Simulation summary

orthorhombic MgSiN2 in Pna21, (100) surface; r2SCAN+rVV10; E_vac − E_VBM 4.94 eV
orthorhombic O6SrTa2(010) in Pbcn, no. 60; r²SCAN; E_vac − E_VBM 7.30 eV
tetragonal Mg5O4Te(001) in P-421m, no. 113; r²SCAN; E_vac − E_VBM 6.52 eV
pyrochlore Lu2Ge2O7 in Fd-3m, (110) surface; r²SCAN; E_vac − E_VBM 6.15 eV
monoclinic B2Eu2O5(001) in P21/c, no. 14; r²SCAN; E_vac − E_VBM 1.56 eV
larnite (Ca2O4Si), (100) surface; r²SCAN; E_vac − E_VBM 6.10 eV
alpha-MoTe2(0001); r2SCAN+D4; E_vac − E_VBM 5.00 eV [observed: ionisation energy 4.9 eV ((0001) face, photoemission)]
tetragonal Al3F11(001) in I41/amd, no. 141; r²SCAN; E_vac − E_VBM 10.18 eV
triclinic GaMnO3(1-10) in P-1, no. 2; r²SCAN; E_vac − E_VBM 6.52 eV
phenacite (Be2O4Si), (21-31) surface; r²SCAN; E_vac − E_VBM 7.73 eV
tetragonal NbO5V(001) in P4/nmm, no. 129; r²SCAN; E_vac − E_VBM 8.01 eV
Li3Ag2AuGa6O12 in P-31m, (2-1-12) surface; r²SCAN; E_vac − E_VBM 5.27 eV
rhombohedral MgMnO3(11-20) in R3c, no. 161; r²SCAN; E_vac − E_VBM 6.41 eV
orthorhombic Be2S3Zn(100) in Cmc21, no. 36; r²SCAN; E_vac − E_VBM 6.87 eV
Li3AlSb2 in Cmce, (221) surface; r2SCAN+rVV10; E_vac − E_VBM 4.04 eV
orthorhombic CuSe2Y(101) in Pnma, no. 62; r²SCAN; E_vac − E_VBM 5.06 eV